Q: What does GGA-PBEsol give for Ca2InNPd (No. 123)?
A: The lowest q = 0 optical phonon frequency ν_opt (minus sign if imaginary) is -31.01 cm⁻¹.